First-principles data

the Boltzmann equation for a metal (r2SCAN, scaled by Ziman's formula, with PBEsol's spin-orbit correction) gives SrZnIn₂Sn [I4mm] a phonon-limited resistivity at 77 K by Ziman's formula in r2SCAN, with any correction for spin-orbit coupling of 7.78 μΩ cm.

r2SCAN, from the optical spectrum predicts that MnNb₃S₆ [P6₃22] has a plasma energy of the free electrons of 2.11 eV.